Crystal, System, Method, Remark, d_min(Ta_ads-O_surf) [Å], "Closest H···Cl hydrogen-bonding contact, surface O-H as donor [Å]", Maximum change in Ta–Cl bond length upon adsorption [Å]
TaCl₅/Ge(100)-(2×1) with OH and H on opposite ends of each dimer and every OH on the same side of the row, "undissociated, 0.78 molecules/nm²", r2SCAN+rVV10, a bond of the surface opens, 1.88, 2.15, 0.257